Simulation summary

tetragonal B1 V2 in I4/mcm, No. 140, 10 GPa | PET-OMAD-S (machine-learned potential) | volume per atom: 9.8 A^3/atom
trigonal Br1 H1 I1 Lu1 in P3m1, No. 156 | DFT (r2SCAN) (remark: doubtful: it includes the strain energy of another functional's geometry) | ΔE relative to the P-3m1 ordered structure (10% unlike pairs): 0.095 meV atom⁻¹
cubic Cl6 Cs1 P1 in F-43m, No. 216 | DFT (r2SCAN) | Poisson's ratio νH in the Hill approximation: 0.340 | vL (polycrystal): 1.973 km/s | polycrystalline shear wave velocity: 0.972 km/s | Debye temperature from elastic wave velocities: 100.9 K
hexagonal Mo1 Se2 in P-6m2, No. 187, 2 GPa | GFN1-xTB (tight binding) (remark: doubtful: it relaxed to a cell whose proportions differ from the given one's by over 8%) | volume per atom: 20.0 A^3/atom
monoclinic Al2 Ba1 O6 Sn1 in P2_1/c, No. 14, 2.5 GPa | rigid-ion Morse (force field) | volume per atom: 12.7 A^3/atom
orthorhombic Bi1 O4 Sc1 in Cmmm, No. 65 | hybrid DFT (HSE06) | calculated Eg^dir: 1.931 eV | hole conductivity effective mass (directional harmonic mean): 1.600 m0
monoclinic ordered In4BiAs0.5P1.5 in Pm, No. 6 | DFT-PBEsol | formation energy from the elements: -0.04 eV atom⁻¹
cubic P2 Pd1 in Pa-3, No. 205 | HSE03 | calculated band gap: 0.24 eV [lab value: P2 Pd1 (C2/c): band gap = 0.65 eV]
YAuO2 in P63/mmc, +3% uniaxial strain along [11-20], other dimensions held | DFT-PBEsol | nearest-neighbor distance averaged over all atoms: 2.079 Å | shortest Y nearest-neighbour distance: 2.273 Å | maximum distance from Y to its first-shell neighbors: 2.297 Å
monoclinic Cu3 Ni1 Ru2 W2 in Cm, No. 8 | r²SCAN-L (remark: doubtful: it includes the strain energy of another functional's geometry) | formation energy from the elements: 0.22 eV atom⁻¹
Zr2PdSi2 in Immm, at 6 GPa | WC | electronic DOS in a window of about ±0.2 eV centered on the Fermi energy: 0.612 states/eV per atom
monoclinic Pd2 Pt1 Zn6 in C2/m, No. 12, under biaxial strain of -2.25% in the (001) plane, other dimensions fixed | r²SCAN+SOC | electronic DOS in a window of about ±0.2 eV centered on the Fermi energy: 0.242 states/eV per atom